Calculated properties

tetragonal W2Mo2Mn in P4/nmm by r²SCAN → ΔEf 0.01 eV per atom